DFT results

[r²SCAN] Sr₂CuGe₂O₇ [P4̄2₁m]: maximum sphere-projected spin moment = 0.69 Bohr magnetons, average spin splitting in the highest 1 eV of occupied states = 0.003 eV, average spin splitting within 1 eV above the conduction band minimum = 0.00 eV